* gas-phase oxygen transfer NbCp(CO)3 + N2O → NbOCp(CO)3 + N2: ωB97X-D3(BJ) Hirshfeld partial charge on the Nb atom of the first reactant 0.40 e, R_N–O (reacting bond in reactant 2) 1.18 Å, Mayer bond order in reactant 2 of the N–O bond involved in the reaction 1.74, Hirshfeld atomic charge of N at the reaction center in reactant 2 0.22 e